Task: estimate the DFT-r2SCAN result for La12AgAl3 in P4/mmm.
Answer: resistivity times mean free path along worst axis 19.6 ×10⁻¹⁶ Ω m²

Q: What does DFT-r2SCAN give for BaSrZnGe in F-43m?
A: The elastic constant (C11) is 61.2 GPa, the elastic constant (C12) is 17.8 GPa and the elastic constant (C44) is 24.8 GPa.

Q: What does r²SCAN+rVV10 give for CsAsSe2 in Pbca?
A: The electron mass (along a) is 0.56 m_e, the electron mass (along b) is 0.67 m_e and the electron mass (along c) is 17 m_e.

Task: estimate the r²SCAN+rVV10 result for CuC6N2H4SCl in Ima2.
Answer: electrons per atom (filled shells, H 1s) 0.7, band centre from the valence band top (filled shells, H 1s) -6.79 eV, electrons per atom (filled shells, S 3p) 3.2, band centre from the valence band top (filled shells, S 3p) -5.45 eV, electrons per atom (filled shells, Cl 3p) 5.7 and band centre from the valence band top (filled shells, Cl 3p) -2.92 eV

Task: estimate the DFT-r2SCAN result for YMg3Ga2 in Immm (remark: metallic, and in good metals electrons carry most of the heat).
Answer: bulk over shear modulus 1.49, longitudinal sound speed 5.18 km/s, transverse sound speed 3.08 km/s, mean sound speed 3.41 km/s, Debye temperature 364 K and minimum lattice thermal conductivity 0.81 W/(m K)

Q: What does r²SCAN+rVV10 give for Dy2CdS4 in Fd-3m?
A: The field gradient Vzz (Cd) is 0.00 ×10²¹ V/m², the field gradient Vzz (S) is 5.78 ×10²¹ V/m², the field gradient's asymmetry (S) is 0.00, the quadrupole coupling size (S) is 9.70 MHz and the highest NQR line (S) is 4.85 MHz.

Q: What does DFT-r2SCAN give for NiRhP in P4/nmm?
A: The permittivity at 633 nm (ε1) is 8.6 and the permittivity at 633 nm (ε2) is 20.

Task: estimate the DFT-r2SCAN result for HfCo3Ga2 in Cmmm.
Answer: largest spin moment within a sphere 1.08 μB

Q: What does DFT-HSE06 give for PdRh2Te2 in Ibam?
A: The calculated band gap with spin-orbit coupling is 0.00 eV.

Q: What does DFT-r2SCAN give for Hf4SnAsN2 in P-6m2?
A: The nearest neighbours (Hf–N) is 2.27 Å, the nearest neighbours (Hf–As) is 2.69 Å and the nearest neighbours (Hf–Sn) is 3.02 Å.

Q: What does DFT-r2SCAN give for Ba2RuIrO6 in R-3m?
A: The electrons per atom (filled shells, O 2p) is 5.0 and the band centre from the valence band top (filled shells, O 2p) is -4.14 eV.

Task: estimate the DFT-r2SCAN result for Mg2In9Bi in P4/mmm.
Answer: mean Bader basin volume (Mg) 8.7 Å³, mean Bader basin volume (In) 28.7 Å³ and mean Bader basin volume (Bi) 31.9 Å³

Q: What does DFT-r2SCAN give for CrFe14Ge in Cmmm?
A: The resistivity times mean free path along worst axis is 16.1 ×10⁻¹⁶ Ω m² and the spin polarisation of current is 60 %.

Q: What does DFT-r2SCAN give for Y2Co2AlSn3 in Cm?
A: The unscreened plasma energy of free electrons is 3.10 eV, the least unscreened plasma energy over polarisations is 2.31 eV, the lowest plasmon is 15.23 eV, the sunlight absorbed by an opaque piece is 48 %, the daylight through a 10 nm film is 22 % and the width of hyperbolic range is 0.00 eV.

Q: What does DFT-r2SCAN give for Sr2Au3Zn4Bi in P-4m2?
A: The interband ε2 (3 eV) is 8.1 and the interband ε2 (5 eV) is 5.5.

Q: What does DFT-r2SCAN give for Ti2Pt2AlSb in I-42d?
A: The mean Bader charge (Ti) is 1.54 e, the mean Bader charge (Pt) is -2.49 e, the mean Bader charge (Al) is 1.85 e and the mean Bader charge (Sb) is 0.05 e.

Task: estimate the r²SCAN+U result for Ba2Fe2As4O11 in I4/mcm.
Answer: bulk modulus 65 GPa

Task: estimate the r²SCAN+rVV10 result for BaMnP2Se8 in P-3.
Answer: plasma frequency 0.30 eV, rms Fermi velocity 1.25 ×10⁵ m/s, resistivity times mean free path 775 ×10⁻¹⁶ Ω m², lowest plasma frequency 0.18 eV, highest plasma frequency 0.34 eV and resistivity times mean free path along best axis 610 ×10⁻¹⁶ Ω m²

Q: What does DFT-r2SCAN give for VNi5Pt2 in Pbam?
A: The volume is 12.0 Å³ per atom.

Q: What does r²SCAN+rVV10 give for Rb4K2BiSb in P-6m2?
A: The electron mass (in the ab plane) is 0.16 m_e and the electron mass (along c) is 0.13 m_e.

Task: estimate the DFT-r2SCAN result for the 121Sb Mössbauer parameters of La2MgNi4Sb3 in P-4m2.
Answer: mean isomer shift against InSb 2.30 mm/s

Task: estimate the DFT-r2SCAN result for Nb5Se8 in C2/m.
Answer: electrons per atom (filled shells, Nb 4d) 4.1, band centre from the Fermi level (filled shells, Nb 4d) -2.75 eV, electrons per atom (filled shells, Se 4p) 4.4 and band centre from the Fermi level (filled shells, Se 4p) -3.53 eV

Task: estimate the DFT-r2SCAN result for BaAg2O3 in Pmmn.
Answer: absorption of a small sphere in water (400 to 700 nm) 31 μm²/μm³ and absorption of a small sphere in water (700 to 1350 nm) 3.0 μm²/μm³

Q: What does r²SCAN+rVV10 give for Ba11InSb9 in Iba2?
A: The hole mass (along a) is 0.23 m_e, the hole mass (along c) is 0.52 m_e and the hole mass (along b) is 0.75 m_e.

Q: What does DFT-r2SCAN give for La2NiSi2 in C2/m?
A: The elastic constant (C11) is 124 GPa, the elastic constant (C12) is 45.6 GPa, the elastic constant (C13) is 49.7 GPa, the elastic constant (C22) is 129 GPa, the elastic constant (C23) is 44.6 GPa and the elastic constant (C33) is 129 GPa.

Q: What does r²SCAN+rVV10 give for In3Te4 in C2/m?
A: The mean Bader basin volume (In) is 20.7 Å³ and the mean Bader basin volume (Te) is 39.6 Å³.

Q: What does DFT-r2SCAN give for CaAuIn4 in Cmcm?
A: The energy of formation is -0.43 eV per atom.

Q: What does DFT-r2SCAN give for Zr2Ir2Ga in C2/c?
A: The absorption of a small sphere in water (400 to 700 nm) is 12 μm²/μm³ and the absorption of a small sphere in water (700 to 1350 nm) is 4.9 μm²/μm³.

Q: What does DFT-HSE06 give for C20H14F2O3 in P-1?
A: The calculated band gap is 3.95 eV.

Q: What does DFT-r2SCAN give for Hf2PbC in P63/mmc?
A: The states at the Fermi level is 0.36 per eV per atom.

Task: estimate the DFT-r2SCAN result for Tl2Pb2IrO6 in P-1.
Answer: energy of formation -0.92 eV per atom

Task: estimate the DFT-r2SCAN result for CrVS3 in R-3.
Answer: bulk over shear modulus 1.59, longitudinal sound speed 6.75 km/s, transverse sound speed 3.95 km/s, mean sound speed 4.38 km/s, Debye temperature 506 K and minimum lattice thermal conductivity 1.2 W/(m K)